First-principles data

HSE06 gives the Ca-F pair (CaZr–FO) in monoclinic zirconium oxide (charge 0, spin 1/2, on the O site with 3 Zr at a mean 2.09 Å, about C1 symmetry, nucleus: F with 2 Zr at 2.11 to 2.25 Å and 1 Ca at 2.23 Å, part of the defect, 2.95 Å from the atom with the most spin) (remark: this charge is never the stable one; in a test radical the isotropic part was over 25% off the all-electron value) a principal fluorine-19 hyperfine coupling closest to zero of -3.06 MHz, a principal value of A(¹⁹F) with the second-largest magnitude of -3.24 MHz, a ¹⁹F hyperfine A-tensor eigenvalue with the largest absolute value of 5.60 MHz and a core-polarization contribution to the isotropic ¹⁹F hyperfine constant of -0.62 MHz.
HSE06 gives the F-Fe pair (FO–FeGa) in β-gallia (#12) (charge 0, spin 2, on the O site with 3 Ga at a mean 1.91 Å and the Ga site with 6 O at a mean 2.00 Å, about C1 symmetry, nucleus: F with 2 Ga at 1.90 to 2.13 Å and 1 Fe at 2.26 Å, part of the defect, 2.26 Å from the atom with the most spin) (remark: in a test radical the isotropic part was over 25% off the all-electron value) a principal fluorine-19 hyperfine coupling closest to zero of 46.6 MHz, a principal value of A(¹⁹F) with the second-largest magnitude of 50.9 MHz, a ¹⁹F hyperfine A-tensor eigenvalue with the largest absolute value of 86.7 MHz and a core-polarization contribution to the isotropic ¹⁹F hyperfine constant of -5.13 MHz.